Compound & Symmetry & Case & Theory & Remark & Result \\
\hline
SrPdCuAsSb & P4/nmm & (1 0 0)-oriented surface, thickness t = 4.5 Å & DFT (PBEsol) & - & surface energy per unit area 0.76 J/m2 \\
MnCo4Ni4 & I4/mmm & (1 0 0)-oriented surface, thickness t = 14.8 Å & HSE12 & doubtful & vacuum work function 3.91 eV \\
CaPd2NiGa4 & R-3m & - & DFT (PBEsol) & - & electronic density of states near the Fermi level (within about 0.2 eV) 0.362 states/eV per atom \\
Ti6GaSn2 & P31m & neutral Sn vacancy, pure-element reservoirs, 27-atom supercell & MACE-MPA-0 (machine-learned potential) & - & ΔEf 3.18 eV \\
RbLaS2 & R-3m & (11-20)-oriented surface, thickness t = 8.5 Å & DFT (r2SCAN) & - & ionisation energy 4.51 eV \\
Y8GeAs3Te3 & R-3m & neutral N in an interstitial position, 30-atom supercell & r2SCAN+SOC & - & electronic density of states near the Fermi level (within about 0.4 eV) 0.331 states/eV per atom \\
MnPd2In & Fm-3m & - & SevenNet-0 (machine-learned potential) & - & cell volume per atom 16.6 Å^3/atom \\
CoI3 & R-3 & sheet, 3 layers & DFT (r2SCAN) & - & electron affinity (EA) 4.67 eV \\
Fe2Si & P-62m & Co substituting for Fe (13-fold site), 1 in 18 & DFT (PBEsol) & doubtful: it relaxed to a cell whose proportions differ from the given one's by over 8% & electronic density of states near the Fermi level (within about 0.4 eV) 0.886 states/eV per atom; spin polarisation of the electronic states near the Fermi level -31.87 %; total spin magnetic moment of the cell 30.75 μ_B; largest on-site spin moment 2.072 μ_B \\
PbCdZn2Se4 & I-4 & (1 0 0)-oriented surface, thickness t = 15.3 Å & hybrid DFT (HSE06) & - & electron affinity (EA) 3.41 eV \\
WRu12 & Im-3 & (0 0 1)-oriented surface, thickness t = 10.7 Å & HISS & - & calculated band gap 0.00 eV \\
Ag3AsO4 & P-43n & Zn substituting for Ag, 1 in 12 & DFT (PBEsol) & - & electronic density of states near the Fermi level (within about 0.4 eV) 0.056 states/eV per atom \\
CaSc4Se5 & C2/m & neutral Se vacancy (next to 6 Sc), 30-atom supercell & DFT-LDA & - & electronic density of states near the Fermi level (within about 0.4 eV) 0.556 states/eV per atom \\
LaGaSe2 & Cmcm & - & PET-MAD-S 1.6 (machine-learned potential) & - & cell volume per atom 27.6 Å^3/atom \\
Cs2MnBr6 & Fm-3m & - & r2SCAN+rVV10 & - & largest on-site spin moment 3.256 μ_B \\
PdTeI2 & - & S at the I position (2-fold site) in a sheet, 12.5% S doping & DFT (r2SCAN) & - & thickness excluding van der Waals radii 7.415 Å; average distance from the dopant site to its 2 nearest neighbors 2.529 Å; areal strain based on area per atom -1.321 % \\
Ga6P5Sb & Cm & (010) surface, 5.9 Å film & hybrid DFT (HSE06) & - & calculated smallest direct gap 0.442 eV \\
CsO4Br & I4_1/amd & (0 0 1)-oriented surface, thickness t = 18.5 Å & hybrid DFT (HSE06) & - & surface energy per unit area 0.08 J/m2 \\
Co2Ge & Pnma & (1 0 0)-oriented surface, thickness t = 4.9 Å & hybrid DFT (HSE06) & - & electronic density of states near the Fermi level (within about 0.2 eV) 0.163 states/eV per atom; largest on-site spin moment 2.122 μ_B \\
Ta2VO6 & C2/m & neutral O vacancy (next to 1 Ta), 36-atom supercell & r2SCAN+D3(BJ) & - & total spin magnetic moment of the cell 12 μ_B; largest on-site spin moment 2.353 μ_B \\
ScPdSi & P31m & - & DFT-LDA & - & electronic density of states near the Fermi level (within about 0.4 eV) 0.548 states/eV per atom \\
AuTlBr4 & C2/m & sheet, 3 layers & rVV10 & - & electron affinity (EA) 6.10 eV \\
Y4As3Te & Pmmm & neutral Y vacancy (site 2 of 3), 32-atom cell, from the pure elements & DFT (r2SCAN) & - & ΔEf 3.65 eV \\
CaBiO2Cl & P21/m & (001) surface, 14.9 Å film & SCAN+rVV10 & doubtful: it includes the strain energy of another functional's geometry & surface energy per unit area 0.85 J/m2 \\
C15 NpNi2 & - & - & hybrid DFT (HSE06) & - & electronic density of states near the Fermi level (within about 0.4 eV) 0.403 states/eV per atom; spin polarisation of the electronic states near the Fermi level 9.50 %; largest on-site spin moment 3.405 μ_B \\
In3Al3As4Sb2 & P2 & Cd at the In position (next to 2 As and 2 Sb), sublattice concentration 1/6 & DFT (PBEsol) & doubtful & ΔE_sub 0.53 eV \\
PtIn2 & Fm-3m & Rh substituting for In, 1 in 16 & rev-vdW-DF2 & doubtful & electronic density of states near the Fermi level (within about 0.4 eV) 0.379 states/eV per atom \\
Sr2Au5Al5 & Pmmm & Ga at the Al position (next to 3 Al and 5 Au), sublattice concentration 1/10 & DFT (r2SCAN) & - & electronic density of states near the Fermi level (within about 0.4 eV) 0.355 states/eV per atom \\
Hf4FePt & P4/mcc & - & r2SCAN+rVV10 & - & electronic density of states near the Fermi level (within about 0.4 eV) 0.936 states/eV per atom \\
Na2YbCdSb2 & Pmc2_1 & - & DFT (PBEsol) & - & unit-cell edge length a 4.611 Å \\
ordered Sn0.5Ge0.5S0.5Se0.5 & Pmmn & (1 0 0)-oriented surface, thickness t = 8.0 Å & HISS & - & calculated band gap 1.43 eV \\
Fe6PtPdNi2 & P4mm & (1 1 0)-oriented surface, thickness t = 3.7 Å & DFT (PBEsol) & - & vacuum work function 4.83 eV \\